DFT results

r²SCAN+rVV10 gives 2H-WS2 (P63/mmc) with F on 2.08% of the S sites (7.7×10²⁰ cm⁻³) (bulk layered crystal, periodic array of neutral dopants, at the undoped r2SCAN+rVV10 lattice, site symmetry m) (remark: not checked against measurements; another form is close in energy, and other methods may prefer it) a mean radius R_1 of the first coordination shell of F of 2.343 Å, a length of the shortest bond to fluorine of 2.162 Å, a maximum F–ligand bond length of 2.706 Å, a magnitude of the F off-centring from the lattice site of 0.38 Å, a spin magnetic moment per dopant atom of 1 μ_B and an average nearest-neighbor distance of the replaced atom in the undoped crystal of 2.409 Å.